DFT results

Compound, Space group, Theory, Interband ε2 averaged over 800–2500 nm
RuRh2Ga3, P-3m1, r2SCAN, 17
La2AgAu4Ge3, P-4m2, r2SCAN, 31
Cu₄Au₅Al, "P4/mmm, No. 123", r2SCAN, 35
ZrRhGa, P-62m, r2SCAN, 28